Calculated properties

rock salt silver fluoride by MS2 (remark: doubtful) → density of states N(E) averaged over approximately EF ± 0.2 eV 0.177 states/eV per atom
LiYAgP2 (Pmmm), +2% uniaxial strain along [010], other dimensions held by PBEsol → density of states N(E) averaged over approximately EF ± 0.2 eV 0.377 states/eV per atom, strain energy per atom 3.245 meV atom⁻¹, σ (uniaxial, tension positive) 3.297 GPa
PdNi3Si4 (Pm) by LDA → density of states N(E) averaged over approximately EF ± 0.2 eV 0.260 states/eV per atom
Cd3AsBi (Cmme) by AM05 (remark: doubtful: it relaxed to a cell whose proportions differ from the given one's by over 8%) → density of states N(E) averaged over approximately EF ± 0.2 eV 0.356 states/eV per atom
alpha-tungsten monoboride, -1% (001) biaxial strain by LDA → density of states N(E) averaged over approximately EF ± 0.2 eV 0.299 states/eV per atom, strain energy per atom 4.183 meV atom⁻¹, avg. in-plane stress (+ = tension) -6.662 GPa
AlCo (R-3m) by PBEsol → density of states N(E) averaged over approximately EF ± 0.2 eV 0.898 states/eV per atom, mean Fermi velocity ⟨vF⟩ 3.481 10⁵ m/s, near-EF spin polarization -24.77 %, maximum atom-resolved spin moment 0.620 μ_B, Drude plasma energy ħω_p averaged over directions 5.659 eV, unscreened plasma energy in the basal plane 4.869 eV
strontium cyanamide (R-3m) by WC (remark: doubtful) → density of states N(E) averaged over approximately EF ± 0.2 eV 0.139 states/eV per atom
Cu2ZnSnO4 (P4mm), 6 GPa by r2SCAN (remark: doubtful: the cell's symmetry or starting geometry may have kept it from a lower structure) → density of states N(E) averaged over approximately EF ± 0.2 eV 0.326 states/eV per atom
Hf2Rh3Zn3 (P4mm), +0.5% (001) biaxial strain by PBE → density of states N(E) averaged over approximately EF ± 0.2 eV 0.461 states/eV per atom, strain energy per atom 0.488 meV atom⁻¹, avg. in-plane stress (+ = tension) 0.862 GPa
NaMgNdHg (F-43m), ε_[001] = +2%, uniaxial by PBEsol (remark: not the ground state) → density of states N(E) averaged over approximately EF ± 0.2 eV 2.362 states/eV per atom, mean Fermi velocity ⟨vF⟩ 1.216 10⁵ m/s, near-EF spin polarization 58.61 %, maximum atom-resolved spin moment 3.289 μ_B, strain energy per atom 0.452 meV atom⁻¹, σ (uniaxial, tension positive) 0.283 GPa
Mn2PtPdNi4 (Pmmm) by PBE → density of states N(E) averaged over approximately EF ± 0.2 eV 0.963 states/eV per atom, near-EF spin polarization 10.13 %, maximum atom-resolved spin moment 3.309 μ_B
niobium diarsenide (I4/mmm) by PBEsol → density of states N(E) averaged over approximately EF ± 0.2 eV 0.454 states/eV per atom, mean Fermi velocity ⟨vF⟩ 8.176 10⁵ m/s